Computed values

r2SCAN+rVV10 run on amorphous SiO2 with a surface OH density of 4.1 nm⁻², band of the Si-O stretch of OH bonded to Si (the lower in wavenumber of 2 such; one mode per cell) at the reacting site before the step O-H* + O-Si(nPr)Cl2* → (O)2Si(nPr)Cl* + HCl (earlier: Si(nPr)Cl3 binds at O-H and loses Cl as HCl), A_cell = 1.5 nm² (remark: one small patch, and a learned potential made the glass) finished: average interatomic distance in the bonds that stretch = 1.629 Å, Cartesian harmonic force constant k coupling the two atoms along their bond = 25.8 eV/Å²